Computed values

At the DFT (PBE) level, a neutral C-on-N antisite defect (C$_{N}$) in ZrNbCN (R3m, No. 160) (28-atom cell, μ$_i$ = μ$_i$(pure element)) (remark: doubtful: it includes the strain energy of another functional's geometry) shows a formation enthalpy of 1.25 eV.